Calculated properties

HSE06+SOC gives n-type conduction in hexahydroborite (Ca[B(OH)4]2·2H2O) a Seebeck coefficient at 600 K (doping 1e+18 per cm³) of -506 μV/K, a Seebeck coefficient at 600 K (doping 1e+19 per cm³) of -310 μV/K and a Seebeck coefficient at 600 K (doping 1e+20 per cm³) of -133 μV/K. DFT (r2SCAN) predicts that AgZnPS4 [Pna21] has a rms displacement along one axis at 298 K (Ag) of 0.156 Å, a rms displacement along one axis at 298 K (Zn) of 0.117 Å, a rms displacement along one axis at 298 K (P) of 0.092 Å and a rms displacement along one axis at 298 K (S) of 0.110 Å. r²SCAN+rVV10 gives ordered Hg0.5Cd0.5Te [Cm] a nearest neighbours (Cd–Te) of 2.82 Å and a nearest neighbours (Hg–Te) of 2.83 Å. DFT (r2SCAN) gives BaNpO4(OH)·H2O [P-1] a strongest infrared line of 3549 cm-1, a strongest infrared line's intensity of 1155 km/mol, a total infrared intensity of 8106 km/mol and a highest polar longitudinal frequency of 3624 cm-1. DFT (r2SCAN) gives Na3BeAlSi2O8 [P21212] an elastic constant (C44) of 51.2 GPa, an elastic constant (C55) of 70.2 GPa and an elastic constant (C66) of 71.6 GPa. DFT (r2SCAN) predicts that AgAuF4 [I4/mcm] (at 300 K) has a lattice thermal conductivity (a) of 1.2 W/(m K), a lattice thermal conductivity (b) of 1.2 W/(m K) and a lattice thermal conductivity (c) of 1.4 W/(m K). HSE06+SOC predicts that electrons in UOF4 [R3m] (remark: The electrons are so heavy that they may hop rather than move in bands, which the calculation assumes) has a Seebeck coefficient at 300 K (doping 1e+18 per cm³) of -793 μV/K, a Seebeck coefficient at 300 K (doping 1e+19 per cm³) of -595 μV/K, a Seebeck coefficient at 300 K (doping 1e+20 per cm³) of -397 μV/K and a Seebeck coefficient at 300 K (doping 1e+21 per cm³) of -201 μV/K. DFT (r2SCAN) predicts that LaPd2Ge2 [I4/mmm] has a highest mode slope of 5.5 cm-1/GPa, a highest mode Gruneisen parameter of 2.84, a least Gruneisen parameter of modes from 50 cm-1 of 1.8 and a bulk modulus of 113 GPa. DFT (r2SCAN) gives Ca2TeF2 [I4/mmm] (absolute temperature 300 K) a lattice thermal conductivity within one 100 nm grain (a) of 3.7 W/(m K), a lattice thermal conductivity within one 100 nm grain (b) of 3.7 W/(m K) and a lattice thermal conductivity within one 100 nm grain (c) of 1.8 W/(m K). DFT (r2SCAN) predicts that ordered In0.5Al0.5PS4 [P222] has a refractive indices for light polarised (along a) of 1.981, a refractive indices for light polarised (along b) of 2.024 and a refractive indices for light polarised (along c) of 1.907. DFT (r2SCAN) predicts that Na2BeSiO4 [P21/c] has a strongest infrared line of 947 cm-1, a strongest infrared line's intensity of 977 km/mol, a total infrared intensity of 4632 km/mol and a highest polar longitudinal frequency of 1090 cm-1. DFT (r2SCAN) predicts that EuAuP [P63/mmc] has a magnetic moment of 2.34 μB/atom.